{"compound": "a-SiO₂ terminated by OH at an areal density of 4.1 nm⁻²", "system": "band of the Si-O stretch of OH bonded to Si (mixed with the motion of the slab's own bonds; the higher in wavenumber of 2 such; 4 modes per cell) at the reacting site before the step O-H* + O-MoOCl3* → (O)2MoOCl2* + HCl (earlier: MoOCl4 binds at O-H and loses Cl as HCl), A_cell = 1.5 nm²", "method": "rev-vdW-DF2", "remark": "not checked against measurements; one small patch, and a learned potential made the glass", "infrared intensity (per cell, field normal to the surface) [km/mol]": 450}